{"formula": "ScGe₂InTe₅", "sg": "P3m1, #156", "xc": "LAK", "theoretical band gap [eV]": 0.0}
{"formula": "kagome Sn₆Mn₆Lu", "case": "spin-unpolarized", "xc": "r2SCAN", "theoretical band gap [eV]": 0.0}
{"formula": "AlGa₃P₃As", "sg": "Cm, #8", "case": "+3% uniaxial deformation along [010], cell otherwise fixed", "xc": "GW (G0W0 from PBE)", "theoretical band gap [eV]": 1.9}
{"formula": "Hf3SiO8", "sg": "C2/m", "case": "+1% biaxial strain in the (010) plane", "xc": "PBE", "theoretical band gap [eV]": 2.7}